{"formula": "Sb2O5 (antimony(V) oxide)", "sg": "No. 43", "measured": "Sb2O5 (phase not stated): band gap 3.0 eV (anodic passive film on the metal)", "xc": "PBEsol", "calculated bandgap energy [eV]": 1.26}
{"formula": "Ni1 Si1 Zr1", "sg": "No. 189", "xc": "optB86b-vdW", "average volume per atom [Å3/atom]": 14.9}
{"formula": "N3 Sc1 Y2", "sg": "No. 71", "xc": "PET-OMat-S (machine-learned potential)", "bulk modulus B0 [GPa]": 163}
{"formula": "Ca2 Co3 Cu1", "sg": "No. 166", "case": "on the lattice of Ca2Co3Au", "xc": "r2SCAN", "magnetization M [μB per atom]": 0.66}
{"formula": "In2GaAlAs3P", "sg": "Cm", "case": "-1% biaxial strain in the (001) plane", "xc": "DD-RSH-CAM", "calculated bandgap energy [eV]": 1.35}
{"formula": "Br2 Cl4 Hf1 Na2", "sg": "No. 87", "xc": "r2SCAN+D3(BJ)-ATM", "remark": "doubtful", "orientationally averaged effective hole mass (harmonic average) [mₑ]": 2.027}
{"formula": "As2 Ba1 Mn1 O1 Ti1", "sg": "No. 47", "xc": "r2SCAN", "cell parameter a [Å]": 3.969, "b lattice parameter [Å]": 4.181, "lattice parameter c [Å]": 7.152, "D_calc [g cm⁻³]": 5.680, "mean NN distance [Å]": 2.457}
{"formula": "Cd4 Mo1", "sg": "No. 229", "xc": "WC", "magnetization M [μB per atom]": 0.42}
{"formula": "SnGe3SeTe3", "sg": "Pm", "case": "-0.5% biaxial strain in the (001) plane", "xc": "LDA", "calculated bandgap energy [eV]": 0.00}
{"formula": "Zr2TiCu", "sg": "P42/mmc", "xc": "PET-MAD-S 1.6 (machine-learned potential)", "isotropic shear modulus μ (Hill approximation) [GPa]": 45.28, "modulus of elasticity (Hill average) [GPa]": 118.7, "elastic stiffness coefficient c11 [GPa]": 185.2, "elastic stiffness coefficient c12 [GPa]": 60.64, "elastic stiffness coefficient c13 [GPa]": 71.36, "elastic stiffness coefficient c33 [GPa]": 166.6}
{"formula": "C1 Hf1 Si1 Sn1", "sg": "No. 156", "xc": "SCAN+rVV10", "density of states within about 0.2 eV of the Fermi energy [states/eV per atom]": 0.538, "mean Fermi velocity ⟨vF⟩ [10⁵ m/s]": 2.905}
{"formula": "H6 Mg1 Sr2", "sg": "No. 164", "xc": "OFR2", "average volume per atom [Å3/atom]": 11.7}